DFT results

Q: What does SevenNet-0 (machine-learned potential) give for manganese diantimonide (space group Pa-3, cubic)?
A: The lowest optical-branch frequency at the BZ center (negative for an imaginary mode) is 58.48 1/cm.

Q: What does PET-OMAD-S (machine-learned potential) give for AlP3 (space group R-3m)?
A: The lowest optical-branch frequency at the BZ center (negative for an imaginary mode) is 127.4 1/cm.

Q: What does PBEsol give for RuCo2Ni2 intermetallic (space group C2/m, monoclinic)?
A: The lowest optical-branch frequency at the BZ center (negative for an imaginary mode) is 152.0 1/cm.

Task: estimate the PET-MAD-S 1.6 (machine-learned potential) result for BaBePH (space group P3m1, trigonal).
Answer: lowest optical-branch frequency at the BZ center (negative for an imaginary mode) 172.6 1/cm

Task: estimate the PBEsol result for the scandium hafnium tin carbide Sc3HfSn2C2 (space group P3m1, trigonal).
Answer: lowest optical-branch frequency at the BZ center (negative for an imaginary mode) 60.10 1/cm

Task: estimate the MACE-MPA-0 (machine-learned potential) result for the potassium ruthenium oxide KRuO3 (space group P2_1/c, monoclinic).
Answer: lowest optical-branch frequency at the BZ center (negative for an imaginary mode) 33.41 1/cm

Task: estimate the PBEsol result for SrCaAg intermetallic (space group C2/m, monoclinic).
Answer: lowest optical-branch frequency at the BZ center (negative for an imaginary mode) 60.07 1/cm

Task: estimate the PET-OMat-S (machine-learned potential) result for CaAu3Zn3 intermetallic (space group P6_3/m, hexagonal).
Answer: lowest optical-branch frequency at the BZ center (negative for an imaginary mode) 25.80 1/cm

Q: What does PBEsol give for Co2AgAl4 intermetallic (space group R-3m, rhombohedral)?
A: The lowest optical-branch frequency at the BZ center (negative for an imaginary mode) is 54.52 1/cm.

Task: estimate the MACE-MPA-0 (machine-learned potential) result for Co2Ni7 (space group P-31m).
Answer: lowest optical-branch frequency at the BZ center (negative for an imaginary mode) 121.9 1/cm

Task: estimate the PET-MAD-S 1.6 (machine-learned potential) result for CsClF6 (space group R-3m, rhombohedral).
Answer: lowest optical-branch frequency at the BZ center (negative for an imaginary mode) 39.79 1/cm

Q: What does PBEsol give for AgSbS (space group Pnma, orthorhombic)?
A: The lowest optical-branch frequency at the BZ center (negative for an imaginary mode) is 18.66 1/cm.

Q: What does PBEsol give for SrScCuSeTe2 (space group Cmcm, orthorhombic)?
A: The lowest optical-branch frequency at the BZ center (negative for an imaginary mode) is 52.92 1/cm.

Task: estimate the EAM (force field) result for FeNi2 (space group I4/mmm).
Answer: lowest optical-branch frequency at the BZ center (negative for an imaginary mode) 247.6 1/cm

Task: estimate the PBEsol result for Sc3AuGa2 (space group P4/mmm).
Answer: lowest optical-branch frequency at the BZ center (negative for an imaginary mode) 72.56 1/cm

Task: estimate the PET-OMat-S (machine-learned potential) result for the yttrium scandium indium selenide Y2ScIn3Se6 (space group C2/m, monoclinic).
Answer: lowest optical-branch frequency at the BZ center (negative for an imaginary mode) 12.50 1/cm

Task: estimate the PET-OMat-S (machine-learned potential) result for the magnesium lead tin selenide MgPb2Sn2Se5 (space group Imm2, orthorhombic).
Answer: lowest optical-branch frequency at the BZ center (negative for an imaginary mode) -71.52 1/cm

Q: What does PBEsol give for Ti2Cr2CN3 (space group R-3m)?
A: The lowest optical-branch frequency at the BZ center (negative for an imaginary mode) is 108.0 1/cm.

Q: What does PBEsol give for CrCo4 intermetallic (space group I4/m, tetragonal) (remark: doubtful)?
A: The lowest optical-branch frequency at the BZ center (negative for an imaginary mode) is 203.1 1/cm.

Task: estimate the MEAM (force field) result for CrCo2 (space group Cmcm).
Answer: lowest optical-branch frequency at the BZ center (negative for an imaginary mode) 93.59 1/cm

Task: estimate the PBEsol result for μ-Ta6Co7.
Answer: lowest optical-branch frequency at the BZ center (negative for an imaginary mode) 53.74 1/cm

Task: estimate the PET-OMat-S (machine-learned potential) result for the silver manganese fluoride Ag3MnF7 (space group Cm, monoclinic).
Answer: lowest optical-branch frequency at the BZ center (negative for an imaginary mode) 38.08 1/cm

Task: estimate the PBEsol result for the zirconium gallium tin carbide Zr4GaSnC2 (space group P-6m2, hexagonal).
Answer: lowest optical-branch frequency at the BZ center (negative for an imaginary mode) 69.78 1/cm

Q: What does PET-OMat-S (machine-learned potential) give for CaPt3P (space group I4mm)?
A: The lowest optical-branch frequency at the BZ center (negative for an imaginary mode) is 83.54 1/cm.